DFT results

| Crystal | Symmetry | System | Functional | Remark | Result |
|---|---|---|---|---|---|
| Y2Fe3Al | R-3m | neutral Y vacancy, 24-atom cell | r2SCAN | doubtful | M_tot per cell 24.03 μB |
| Ag4TeO4S | P213 | Mn substituting for Ag (6-fold site), 1 in 16 | PBE0 | - | M_tot per cell 4 μB; max. atomic spin moment ms 4.472 μB |
| cubic MgZrIrCo | F-43m | substitutional nickel on the cobalt site (Ni_Co), sublattice concentration 1/8 | HSEsol | doubtful | M_tot per cell 1.784 μB |
| triclinic ZnMnSiO5 | P-1 | neutral oxygen vacancy (V_O) (site 5 of 5), 32-atom simulation cell | r2SCAN | not the ground state | M_tot per cell 14 μB; max. atomic spin moment ms 3.369 μB |
| monoclinic HfTi2SiO8 | P2/m | neutral oxygen vacancy (V_O) (next to 2 Hf and 1 Ti), 48-atom simulation cell | PBEsol | doubtful: the moment doesn't fit the electron count, so bands are partly filled on this k-mesh | M_tot per cell 0.731 μB; max. atomic spin moment ms 0.048 μB |
| MgGeO3 ilmenite | - | substitutional molybdenum on the magnesium site (Mo_Mg), sublattice concentration 1/8 | PBEsol | doubtful: the moment doesn't fit the electron count, so bands are partly filled on this k-mesh | M_tot per cell 2.382 μB; max. atomic spin moment ms 1.478 μB |
| orthorhombic Sr3MnN3 | Cmcm | substitutional cadmium on the manganese site (Cd_Mn), sublattice concentration 1/4 | CAM-B3LYP | - | M_tot per cell 3 μB; max. atomic spin moment ms 1.768 μB |
| Ti3Nb2Ge3 | P63/mcm | V substituting for Ti, 1 in 12 | PBEsol | doubtful | M_tot per cell 0.816 μB |